DFT results

Crystal  Case  Theory  Remark  Base-10 logarithm of the uptake rate on Cu(111) relative to SiOCH at 150 °C  Base-10 logarithm of the uptake rate on Cu(111) relative to SiOCH at 250 °C  Base-10 logarithm of the uptake rate on Cu(111) relative to SiOCH at 350 °C
bare Cu(111) versus methylated amorphous SiO2 (a model of SiOCH), with 2.8 Si-CH3 and 1.4 OH per nm²  initial uptake of bis(ethylcyclopentadienyl)ruthenium after the inhibitor acetic acid (100 Pa; a full layer wherever it stays), precursor at 10 Pa  transition-state theory on optB88-vdW//r2SCAN+rVV10 (no better than guessing on published processes)  r2SCAN+rVV10 missed its lab check on sticking probabilities; first steps on ideal surfaces, not a film's selectivity; one patch of a glass that a learned potential made; the slab may have a lower form; this approach missed its lab check on selectivity; uptake on Cu(111) is rough  -22.0  -18.7  -16.4